First-principles data

With HSE, we obtain for TiAg2In (Fm-3m) (remark: doubtful: it includes the strain energy of another functional's geometry) an E_f of 0.02 eV atom⁻¹.